Formula & Space group & Method & Result \\
\hline
orthorhombic V$_{4}$ZnMgO$_{10}$ & Amm2, #38 & r2SCAN+U & principal component of the electric field gradient at the magnesium site -0.77 ×10²¹ V/m²; electric field gradient asymmetry η at the magnesium nucleus 0.98; magnitude of the Mg quadrupole coupling constant 3.72 MHz; highest pure quadrupole resonance frequency of magnesium 0.986 MHz; principal component of the electric field gradient at the zinc site 1.90 ×10²¹ V/m²; electric field gradient asymmetry η at the zinc nucleus 0.80 \\
tetragonal ZrHf$_{2}$Si$_{2}$ & P4/mbm, #127 & DFT (r2SCAN) & principal component of the electric field gradient at the hafnium site 0.36 ×10²¹ V/m²; electric field gradient asymmetry η at the hafnium nucleus 0.60; magnitude of the Hf quadrupole coupling constant 29.2 MHz; highest pure quadrupole resonance frequency of hafnium 6.03 MHz; principal component of the electric field gradient at the zirconium site 1.08 ×10²¹ V/m²; electric field gradient asymmetry η at the zirconium nucleus 0.00 \\
Zr3Rh2PdZn3 & P-62m & DFT (r2SCAN) & principal component of the electric field gradient at the palladium site 2.02 ×10²¹ V/m²; electric field gradient asymmetry η at the palladium nucleus 0.00; magnitude of the Pd quadrupole coupling constant 32.2 MHz; highest pure quadrupole resonance frequency of palladium 9.66 MHz; principal component of the electric field gradient at the zinc site 1.59 ×10²¹ V/m²; electric field gradient asymmetry η at the zinc nucleus 0.92 \\
MgRh2Al & P4/mmm & DFT (r2SCAN) & principal component of the electric field gradient at the magnesium site 0.21 ×10²¹ V/m²; electric field gradient asymmetry η at the magnesium nucleus 0.00; magnitude of the Mg quadrupole coupling constant 0.996 MHz; highest pure quadrupole resonance frequency of magnesium 0.299 MHz; principal component of the electric field gradient at the rhodium site 0.56 ×10²¹ V/m²; electric field gradient asymmetry η at the rhodium nucleus 0.00 \\
monoclinic CeTl$_{3}$Cl$_{7}$ & Cm, #8 & r2SCAN+rVV10 & principal component of the electric field gradient at the cerium site 2.45 ×10²¹ V/m²; electric field gradient asymmetry η at the cerium nucleus 0.85 \\
SrRhF6 & Fm-3m & DFT (r2SCAN) & principal component of the electric field gradient at the fluorine site 18.4 ×10²¹ V/m²; electric field gradient asymmetry η at the fluorine nucleus 0.00 \\
La7Co4InGe12 & P4/m & DFT (r2SCAN) & principal component of the electric field gradient at the cobalt site 1.73 ×10²¹ V/m²; electric field gradient asymmetry η at the cobalt nucleus 0.67; magnitude of the Co quadrupole coupling constant 17.6 MHz; highest pure quadrupole resonance frequency of cobalt 3.59 MHz; principal component of the electric field gradient at the indium site -10.5 ×10²¹ V/m²; electric field gradient asymmetry η at the indium nucleus 0.00 \\
monoclinic GaBi$_{3}$O$_{6}$ & P2$_{1}$/c, #14 & DFT (r2SCAN) & principal component of the electric field gradient at the gallium site 1.71 ×10²¹ V/m²; electric field gradient asymmetry η at the gallium nucleus 0.71; magnitude of the Ga quadrupole coupling constant 7.08 MHz; highest pure quadrupole resonance frequency of gallium 3.83 MHz \\
Mg8AgAu2 & Immm & DFT (r2SCAN) & principal component of the electric field gradient at the silver site 5.57 ×10²¹ V/m²; electric field gradient asymmetry η at the silver nucleus 0.92 \\
tetragonal Ag$_{4}$SbSe & P4/mmm, #123 & DFT (r2SCAN) & principal component of the electric field gradient at the selenium site 9.16 ×10²¹ V/m²; electric field gradient asymmetry η at the selenium nucleus 0.00 \\
GeAs4Se7 & P-3m1 & r2SCAN+rVV10 & principal component of the electric field gradient at the germanium site 0.31 ×10²¹ V/m²; electric field gradient asymmetry η at the germanium nucleus 0.00; magnitude of the Ge quadrupole coupling constant 1.45 MHz; highest pure quadrupole resonance frequency of germanium 0.242 MHz \\
hexagonal Rh$_{3}$CaGe$_{2}$ & P6/mmm, #191 & DFT (r2SCAN) & principal component of the electric field gradient at the calcium site 0.97 ×10²¹ V/m²; electric field gradient asymmetry η at the calcium nucleus 0.00; magnitude of the Ca quadrupole coupling constant 0.952 MHz; highest pure quadrupole resonance frequency of calcium 0.204 MHz; principal component of the electric field gradient at the rhodium site 5.91 ×10²¹ V/m²; electric field gradient asymmetry η at the rhodium nucleus 0.28 \\
YNiBi & P63mc & DFT (r2SCAN) & principal component of the electric field gradient at the bismuth site 18.9 ×10²¹ V/m²; electric field gradient asymmetry η at the bismuth nucleus 0.00; magnitude of the Bi quadrupole coupling constant 192 MHz; highest pure quadrupole resonance frequency of bismuth 32.1 MHz \\
monoclinic Cu$_{3}$TlSe$_{2}$ & C2/m, #12 & DFT (r2SCAN) & principal component of the electric field gradient at the thallium site -1.62 ×10²¹ V/m²; electric field gradient asymmetry η at the thallium nucleus 0.75 \\
Cs2SnP2 & Ibam & r2SCAN+rVV10 & principal component of the electric field gradient at the cesium site 7.37 ×10²¹ V/m²; electric field gradient asymmetry η at the cesium nucleus 0.92; magnitude of the Cs quadrupole coupling constant 0.611 MHz; highest pure quadrupole resonance frequency of cesium 0.119 MHz; principal component of the electric field gradient at the tin site -2.00 ×10²¹ V/m²; electric field gradient asymmetry η at the tin nucleus 0.03 \\
Fr2LiCoF6 & C2/m & r2SCAN+U & principal component of the electric field gradient at the lithium site 0.156 ×10²¹ V/m²; electric field gradient asymmetry η at the lithium nucleus 0.56; magnitude of the Li quadrupole coupling constant 0.151 MHz; highest pure quadrupole resonance frequency of lithium 0.079 MHz \\
LaRhAsF & P4/nmm & DFT (r2SCAN) & principal component of the electric field gradient at the lanthanum site -3.38 ×10²¹ V/m²; electric field gradient asymmetry η at the lanthanum nucleus 0.00; magnitude of the La quadrupole coupling constant 16.9 MHz; highest pure quadrupole resonance frequency of lanthanum 3.61 MHz; principal component of the electric field gradient at the rhodium site -1.56 ×10²¹ V/m²; electric field gradient asymmetry η at the rhodium nucleus 0.00 \\
BaSr2Pt2 & P4/mbm & DFT (r2SCAN) & principal component of the electric field gradient at the barium site 11.1 ×10²¹ V/m²; electric field gradient asymmetry η at the barium nucleus 0.00; magnitude of the Ba quadrupole coupling constant 63.5 MHz; highest pure quadrupole resonance frequency of barium 31.7 MHz; principal component of the electric field gradient at the strontium site 7.70 ×10²¹ V/m²; electric field gradient asymmetry η at the strontium nucleus 0.02 \\
tetragonal Heusler MnRh$_{2}$Sb & - & DFT (r2SCAN) & principal component of the electric field gradient at the rhodium site 1.79 ×10²¹ V/m²; electric field gradient asymmetry η at the rhodium nucleus 0.00; principal component of the electric field gradient at the manganese site -2.21 ×10²¹ V/m²; electric field gradient asymmetry η at the manganese nucleus 0.00; magnitude of the Mn quadrupole coupling constant 17.6 MHz; highest pure quadrupole resonance frequency of manganese 5.29 MHz \\
V8Sn & I4/mmm & DFT (r2SCAN) & principal component of the electric field gradient at the tin site 8.32 ×10²¹ V/m²; electric field gradient asymmetry η at the tin nucleus 0.03 \\
triclinic MnPbTlCl$_{6}$ & P1, #1 & r2SCAN+U+rVV10 & principal component of the electric field gradient at the thallium site 4.45 ×10²¹ V/m²; electric field gradient asymmetry η at the thallium nucleus 0.75; principal component of the electric field gradient at the lead site 13.2 ×10²¹ V/m²; electric field gradient asymmetry η at the lead nucleus 0.93; principal component of the electric field gradient at the manganese site -1.89 ×10²¹ V/m²; electric field gradient asymmetry η at the manganese nucleus 0.28 \\
monoclinic In$_{2}$Au$_{7}$SrSi$_{2}$ & C2/m, #12 & DFT (r2SCAN) & principal component of the electric field gradient at the strontium site -2.92 ×10²¹ V/m²; electric field gradient asymmetry η at the strontium nucleus 0.07; magnitude of the Sr quadrupole coupling constant 21.5 MHz; highest pure quadrupole resonance frequency of strontium 3.59 MHz; principal component of the electric field gradient at the indium site -16.3 ×10²¹ V/m²; electric field gradient asymmetry η at the indium nucleus 0.06 \\
SrBi2F11 & Ibam & DFT (r2SCAN) & principal component of the electric field gradient at the strontium site 1.69 ×10²¹ V/m²; electric field gradient asymmetry η at the strontium nucleus 0.55; magnitude of the Sr quadrupole coupling constant 12.4 MHz; highest pure quadrupole resonance frequency of strontium 2.02 MHz; principal component of the electric field gradient at the bismuth site 27.6 ×10²¹ V/m²; electric field gradient asymmetry η at the bismuth nucleus 0.03 \\
Sc4NiPd2 & R-3m & DFT (r2SCAN) & principal component of the electric field gradient at the nickel site 0.49 ×10²¹ V/m²; electric field gradient asymmetry η at the nickel nucleus 0.00; magnitude of the Ni quadrupole coupling constant 1.93 MHz; highest pure quadrupole resonance frequency of nickel 0.963 MHz; principal component of the electric field gradient at the palladium site -1.04 ×10²¹ V/m²; electric field gradient asymmetry η at the palladium nucleus 0.00 \\
tetragonal AlTh$_{2}$H$_{4}$ & I4/mcm, #140 & DFT (r2SCAN) & principal component of the electric field gradient at the thorium site -13.8 ×10²¹ V/m²; electric field gradient asymmetry η at the thorium nucleus 0.43; magnitude of the Th quadrupole coupling constant 1039 MHz; highest pure quadrupole resonance frequency of thorium 301 MHz; principal component of the electric field gradient at the aluminum site 2.50 ×10²¹ V/m²; electric field gradient asymmetry η at the aluminum nucleus 0.00 \\
MgAl3SiO6(BO3) & Pnma & DFT (r2SCAN) & principal component of the electric field gradient at the magnesium site 0.68 ×10²¹ V/m²; electric field gradient asymmetry η at the magnesium nucleus 0.84; magnitude of the Mg quadrupole coupling constant 3.29 MHz; highest pure quadrupole resonance frequency of magnesium 0.892 MHz; principal component of the electric field gradient at the silicon site 0.75 ×10²¹ V/m²; electric field gradient asymmetry η at the silicon nucleus 0.80 \\
GaPSe4 & C2221 & r2SCAN+rVV10 & principal component of the electric field gradient at the gallium site -4.32 ×10²¹ V/m²; electric field gradient asymmetry η at the gallium nucleus 0.47; magnitude of the Ga quadrupole coupling constant 17.9 MHz; highest pure quadrupole resonance frequency of gallium 9.25 MHz; principal component of the electric field gradient at the phosphorus site -0.58 ×10²¹ V/m²; electric field gradient asymmetry η at the phosphorus nucleus 0.53 \\
monoclinic ZrAg$_{2}$F$_{7}$ & C2/c, #15 & DFT (r2SCAN) & principal component of the electric field gradient at the silver site 6.85 ×10²¹ V/m²; electric field gradient asymmetry η at the silver nucleus 0.25; principal component of the electric field gradient at the zirconium site -6.09 ×10²¹ V/m²; electric field gradient asymmetry η at the zirconium nucleus 0.50; magnitude of the Zr quadrupole coupling constant 25.9 MHz; highest pure quadrupole resonance frequency of zirconium 7.44 MHz \\
RaCe2MnS5 & I4/mcm, No. 140 & DFT (r2SCAN) & principal component of the electric field gradient at the radium site -8.72 ×10²¹ V/m²; electric field gradient asymmetry η at the radium nucleus 0.07; principal component of the electric field gradient at the manganese site -3.85 ×10²¹ V/m²; electric field gradient asymmetry η at the manganese nucleus 0.03; magnitude of the Mn quadrupole coupling constant 30.7 MHz; highest pure quadrupole resonance frequency of manganese 9.21 MHz \\
C28H26N4NiS4 & P-1 & r2SCAN+rVV10 & principal component of the electric field gradient at the nickel site -15.7 ×10²¹ V/m²; electric field gradient asymmetry η at the nickel nucleus 0.10; magnitude of the Ni quadrupole coupling constant 61.3 MHz; highest pure quadrupole resonance frequency of nickel 30.7 MHz \\
Ba3Cu2As4 & C2/m & r2SCAN+rVV10 & principal component of the electric field gradient at the copper site -6.02 ×10²¹ V/m²; electric field gradient asymmetry η at the copper nucleus 0.93; magnitude of the Cu quadrupole coupling constant 32.0 MHz; highest pure quadrupole resonance frequency of copper 18.2 MHz \\
orthorhombic PtRh$_{2}$V & Ama2, #40 & DFT (r2SCAN) & principal component of the electric field gradient at the vanadium site -1.65 ×10²¹ V/m²; electric field gradient asymmetry η at the vanadium nucleus 0.17; magnitude of the V quadrupole coupling constant 2.07 MHz; highest pure quadrupole resonance frequency of vanadium 0.443 MHz \\